DFT (LDA) gives wurtzite Ga0.75Sc0.25N with 4.17% Y on the cation sublattice (no applied stress, one SQS realization with cell contents Ga34Sc12Y2N48, uniformly poled (one domain)) (remark: not checked against measurements) an elastic stiffness C11 of 289 GPa, an elastic stiffness C12 of 146 GPa, an elastic stiffness C13 of 125 GPa, an elastic stiffness C33 of 243 GPa and an elastic stiffness C44 of 75 GPa.